## GeSi5 (Cmc21)
PET-OMAD-S (machine-learned potential) results
E_f: 0.09 eV atom⁻¹

## NaScSe2 (R-3m)
AM05 results
E_f: -1.65 eV atom⁻¹

## L21 MnFe2Ga (Fm-3m)
LAK results
remark: not the ground state
E_f: 0.14 eV atom⁻¹

## TiRu2MoN4 (P3m1)
vdW-DF-cx results
remark: doubtful: it includes the strain energy of another functional's geometry
E_f: -0.51 eV atom⁻¹